DFT results

w-AlN, substitutional As impurity at the N site (As(N)), charge 0, atom: As with 4 Al at 2.23 to 2.27 Å, part of the defect; r2SCAN ΔSCF (remark: such values missed their lab check); As 3d BE shift referenced to the arsenic-on-aluminum defect with charge +2 -6.34 eV; initial-state As 3d binding-energy shift with respect to the As_Al defect with charge +2 -6.54 eV; final-state component of the As 3d CLS (vs. As_Al with q = +2) 0.20 eV
amorphous In-Ga-Zn-O (In:Ga:Zn = 1:3:2), Ga atom (bonded to 4 O; 3.93 Å from the defect) at an O vacancy holding one H (charge -1; as H on metal; the missing O was bonded to 3 Ga; nearest metals Ga at 1.6 Å, Ga at 1.8 Å, Ga at 2.1 Å, Ga at 3.4 Å and Ga at 3.6 Å); r2SCAN meta-GGA (remark: not checked against measurements; a learned potential made the glass; metals trap two of the electrons, and in HSE06 such forms are almost never as stable as charge +1; without the cell's charged background, about 0.2 eV higher per unit of positive charge; with the core hole its sign may differ); Ga 1s binding energy shift without final-state effects, relative to the Ga average in the defect-free film -0.09 eV; initial-state Ga 1s core-level binding energy shift relative to the same atom in the defect-free structure -0.07 eV
Hf(OEt)4 adsorbed on Si(100)-(2×1), with one Cl on each dimer atom, coverage 0.42 per nm², intact; HSE06-D3//r2SCAN+rVV10 (remark: not checked against measurements; counts from the monomer, though the vapour can be largely dimers; at best metastable, as a reacted form is lower in r2SCAN+rVV10); adsorption energy, defined as E(adsorbate/surface) − E(surface) − E(free adsorbate) -0.67 eV
amorphous HfAl2O5, reaction Al-O + HF → Al-F + H-O of one molecule with one Al-O bond, at one 1.82 Å bond picked as typical, with the attacked Al bonded to 5 O, and the leaving O to 3 Al at angles of 98° and 132° to the bond, in the product; r2SCAN+rVV10 (remark: a learned potential made the glass; other bonds change too; the molecule splits at another bond first; the attacked bond doesn't fully break); attacked-Al Bader charge 2.52 e; Bader charge on the leaving O atom -1.50 e; partial charge (Bader) on the molecule's F -0.90 e; q_Bader(transferred H) 0.63 e
interstitial In in a-SiCN:H with 39 at.% H, charge +2, Fermi level at mid-gap, mean over cells' lowest sites; PBEsol on r2SCAN geometries (remark: not checked against measurements; the glass is a bond-switching model; charge or spin leaves the guest in some cells; the glass settled further in some cells); formation energy with μ_In = E(bulk In) 3.83 eV; E_sol vs. isolated In atom 1.10 eV
bare (-111) surface of monoclinic HfO2, surface O atom (bonded to 2 Hf, and to C of the adsorbate; level with the adsorbate-free surface's top heavy atom) beside intact adsorbed HCOOH, coverage 0.76 per nm²; HSE06 ΔSCF on r2SCAN+rVV10 geometries (remark: its lab check passed, but had no case like this; at best metastable, as a reacted form is lower); O 1s core-electron binding energy (CEBE) from the adsorbate-free substrate's vacuum level on a scale anchored to one measured line 536.69 eV; EB(O 1s) − EB(substrate O 1s) 1.21 eV
NiSi (space group Pnma), free-standing 1.79 nm thick (100) film, 28 atomic layers, both faces Si-terminated and cut 0.87 Å above the next Ni layer; PBEsol on rescaled r2SCAN geometries (remark: this method missed its lab check on elements' work functions); work function 4.91 eV
clean Si(001)-2×1 with +1.5% in-plane biaxial strain, reaction P (second layer) + Si (top layer) → P (top layer) + Si (second layer) (direct exchange between the top two layers; the two bonded atoms swap places directly, with no adatom or vacancy to help), 2.44 nm² cell; r2SCAN+rVV10 (remark: a bare dimer is flat rather than buckled in some state; its electronic state is in doubt; on this stretched face a flat dimer may be lower); ZPVE correction to the activation barrier -0.03 eV
Al3Ta (space group I4/mmm), D022 structure, in tension along [001], other stresses relaxed; r2SCAN meta-GGA; volumetric strain at a tensile strain of 1% 0.7 %; volumetric strain at a tensile strain of 2.5% 1.8 %; volumetric strain at a tensile strain of 5% 3.6 %; volumetric strain at a tensile strain of 7.5% 5.6 %; volumetric strain at a tensile strain of 10% 7.7 %; volumetric strain at a tensile strain of 12.5% 9.8 %
fragmentation SiCl3CH3(a) → CH3(a) + SiCl3(a) on (210)-oriented TiSi with silicon termination (axis convention b < c < a); harmonic transition-state theory on RPBE//rev-vdW-DF2 (remark: a lower path, on which other bonds change too, may exist); base-10 logarithm of the per-site reverse rate constant in s⁻¹ at 300 °C and unit coverages -6.8; log₁₀ of the surface reaction probability per collision from the gas phase at 300 °C -26.5
antipolar orthorhombic Pbca Hf0.5Zr0.5O2 with cation fractions of 12.5% aluminum and 12.5% tantalum, stress-free, one quasi-random Hf12Zr12Al4Ta4O64 cell; r2SCAN+rVV10; ECN of Al 5.2; average first-shell bond length of Al 1.948 angstrom; ECN of Hf 6.8; average first-shell bond length of Hf 2.128 angstrom; ECN of Zr 6.7; average first-shell bond length of Zr 2.138 angstrom
clean (111) facet of Cu, TaCl5 adsorbed, 0.88 nm² cell, gas at 10 Pa; transition-state theory on optB88-vdW//r2SCAN+rVV10 (remark: not checked against measurements); log10 θ_mol,eq (fractional, non-reactive) at 250 °C -3.9
individual Ti atom on the (111) surface of Al, unreacted with the surface; r2SCAN+rVV10 (remark: this method missed its lab check); Eb = E_slab + E_atom − E_slab+atom 2.95 eV
reaction Ir(Me-amd)* → Ir* + Me-amd* on Si-terminated IrSi(011) (axes b < a < c), Me-amd: N,N'-dimethylacetamidinate; RPBE//rev-vdW-DF2; ETS − EIS, with the adsorbed reactant as initial state 0.98 eV
a free-standing (101) film of 4 cation layers cut from tetragonal (P42/nmc) ZrO2, indexed on a 3.6 × 3.6 × 5.2 Å cell, bare; LDA on r2SCAN+rVV10 geometries (remark: not checked against measurements); surface formation energy (mean of both faces) 1.4 J m-2; ΔE vs. bulk monoclinic (P21/c) 554.9 meV per cation; polymorph energy of the bulk from which the slab was cut, measured from the monoclinic (P21/c) bulk 54.7 meV per cation; abs. face-to-face vacuum-level offset 0.00 eV
unmodified β-Ga2O3(010) surface, reaction Ga* + WCl6(g) → [1 W in Ga's place, with 3 Cl adsorbed]* + GaCl3(g) at a top Ga atom (originally bonded to 3 O), 1.37 nm² cell; ωB97M-V//r2SCAN+rVV10 (remark: not checked against measurements; the surface is metastable, as it has a lower form); calculated reaction energy of the conversion reaction -6.76 eV